Computed values

- Al$_6$CuAg in Pmmm: SCAN (remark: doubtful) average DOS within approximately ±0.4 eV of the Fermi level 0.295 states/eV per atom